DFT results

Q: What does rev-vdW-DF2 give for free-standing TiS3 monolayer with an Ti adatom (remark: depends on the cell's size; such values missed their lab check)?
A: The charge-state transition level (2+/+) referenced to the VBM is -0.57 eV, the charge-state transition level (2+/+) under the CBM is 0.87 eV and the defect level ε(+2/+1) with respect to the vacuum level is -6.15 eV.